Calculated properties

gallium(II) sulfide (GaS) [Pnnm, no. 58], (001) surface, 10.9 Å thick layer | DFT (r2SCAN) | specific surface energy: 0.65 J m⁻²
Ag<sub>3</sub>Bi<sub>3</sub>ZrS<sub>8</sub> [R-3m, no. 166] | DFT (r2SCAN) | formation enthalpy: -0.60 eV atom⁻¹
HfTaAu [P4/nmm] | PET-OMAD-S (machine-learned potential) | elastic constant C<sub>44</sub>: 71.73 GPa | ν<sub>H</sub>: 0.335 | longitudinal sound speed in the polycrystalline material: 3.720 km s⁻¹ | v<sub>t</sub> (polycrystal): 1.853 km s⁻¹ | elastic-constant Debye temperature T<sub>D</sub>: 234.5 K
HfTaNb<sub>2</sub>C<sub>4</sub> [R3m, no. 160], phosphorus incorporated on the carbon sublattice (next to 3 Hf and 3 Nb), on 1 of 16 sublattice sites | DFT-PBEsol | mean density of states in a window of roughly ±0.4 eV centred on E<sub>F</sub>: 0.286 states/eV per atom
potassium tantalum oxide (KTaO<sub>3</sub>) [Pm-3m, no. 221] | DFT (r2SCAN) | lattice parameter a: 3.990 angstrom; vs measured: a = 3.986 Å (perovskite)
InAu<sub>2</sub>Sb [P4/mmm, no. 123] | DFT-PBEsol | mean density of states in a window of roughly ±0.4 eV centred on E<sub>F</sub>: 0.399 states/eV per atom
ordered TaAs<sub>0.4</sub>P<sub>0.6</sub> [P-6m2, no. 187], antimony incorporated on the phosphorus sublattice (site 2 of 2), on 1 of 9 sublattice sites | DFT-PBEsol | substitutional energy: 2.81 eV
MgPb3SnS5 [Cm] | SCAN0 | computed largest energy gap near the Fermi level: 1.673 eV | computed highest occupied to lowest unoccupied eigenvalue gap: 1.673 eV
dicopper tin trisulfide (Cu<sub>2</sub>SnS<sub>3</sub>) [Cmc2<sub>1</sub>, no. 36], (100) surface, 17.0 Å thick layer | hybrid DFT (HSE06) | EA: 4.46 eV
RbKAuAs [Ama2], (110) surface, 9.7 Å film | hybrid DFT (HSE06) | computed minimum vertical band gap: 0.776 eV
HfPt<sub>7</sub> [C2/m, no. 12], neutral hafnium-on-platinum antisite (next to 12 Pt), 32-site supercell, μ_Pt at the Pt-rich limit | PET-OMat-S (machine-learned potential) | ΔE<sub>f</sub>: 0.77 eV
ZrWMo<sub>2</sub>S<sub>8</sub> [P-6m2, no. 187], rhenium incorporated on the molybdenum sublattice, on 1 of 6 sublattice sites | rVV10 | mean density of states in a window of roughly ±0.4 eV centred on E<sub>F</sub>: 0.286 states/eV per atom
LaScAs<sub>2</sub>Te<sub>2</sub> [Pmn2<sub>1</sub>, no. 31] | MS2 (remark: doubtful: it includes the strain energy of another functional's geometry) | formation enthalpy: -1.23 eV atom⁻¹
ZnAl (100) surface [P4/nmm, no. 129], 4.2 Å thick layer | optB88-vdW | mean density of states in a window of roughly ±0.2 eV centred on E<sub>F</sub>: 0.516 states/eV per atom
trititanium aluminide (Ti<sub>3</sub>Al) [I4/mmm, no. 139], (100) surface, 7.9 Å thick layer | DFT (r2SCAN) | mean density of states in a window of roughly ±0.2 eV centred on E<sub>F</sub>: 1.143 states/eV per atom
Ca<sub>3</sub>Sc<sub>2</sub>HfAs<sub>6</sub> [C2/m, no. 12], neutral vacant arsenic site (site 2 of 2), cell size N<sub>atoms</sub> = 36 | DFT (r2SCAN) | average outward breathing displacement of the defect's nearest neighbours: 0.215 angstrom | maximum change in position of a host atom: 0.333 angstrom
BeGaAlSe<sub>4</sub> [I-4, no. 82], neutral vacant aluminum site, cell size N<sub>atoms</sub> = 56 | hybrid DFT (HSE06) | computed largest energy gap near the Fermi level: 1.677 eV | computed highest occupied to lowest unoccupied eigenvalue gap: 0.588 eV | total magnetization of the cell: 3 Bohr magnetons | maximum local spin moment: 0.362 Bohr magnetons
Ti3Pd3Ge2Si [P-62m] | AM05 | mean density of states in a window of roughly ±0.2 eV centred on E<sub>F</sub>: 0.508 states/eV per atom
TaWSe<sub>4</sub> [Pmma, no. 51], freestanding sheet, 2 monolayers | HISS | workfunction: 5.64 eV
Ti<sub>4</sub>CN<sub>3</sub> (010) surface [P2/c, no. 13], 12.0 Å thick layer | DFT (r2SCAN) | specific surface energy: 2.97 J m⁻²
YbCdSn [P-62m], (10-10) surface, 12.9 Å film | hybrid DFT (HSE06) | workfunction: 3.52 eV
Sc<sub>5</sub>SiS<sub>5</sub> [C2/m, no. 12], neutral sulfur-on-silicon antisite, cell size N<sub>atoms</sub> = 44 | vdW-DF3-opt1 | mean density of states in a window of roughly ±0.4 eV centred on E<sub>F</sub>: 0.283 states/eV per atom
dizirconium silicide (Zr<sub>2</sub>Si) [I4/mcm, no. 140], lanthanum incorporated on the zirconium sublattice, on 1 of 16 sublattice sites | hybrid DFT (HSE06) | mean density of states in a window of roughly ±0.4 eV centred on E<sub>F</sub>: 0.465 states/eV per atom
Pd3Ag4 [Immm], (100) surface, 7.0 Å film | r²SCAN+D3(BJ)-ATM | workfunction: 4.47 eV